Computed values

HfZrO4 [Pc, monoclinic], F(O)-La(Hf) associate, polar orthorhombic phase, Hf and Zr in alternate (001) planes, charge +1, spin 1/2, on the O site with 1 Hf and 2 Zr at a mean 2.11 Å, about C1 symmetry, nucleus: Zr with 7 O at 2.01 to 2.35 Å, 2.11 Å from the atom with the most spin by DFT-HSE06 (remark: a lower, rearranged state exists; the isotropic part lacks core polarization) → axial ⁹¹Zr hyperfine coupling b (A∥ = a + 2b) 0.91 MHz
monoclinic ZrO2 [P21/c], Pt on Zr's site, charge +1, spin 1/2, about C1 symmetry, nucleus: Zr with 7 O at 2.03 to 2.38 Å, 2.38 Å from the atom with the most spin by DFT-HSE06 (remark: hardly checked against measurements for such a metal; the isotropic part lacks core polarization) → axial ⁹¹Zr hyperfine coupling b (A∥ = a + 2b) 0.34 MHz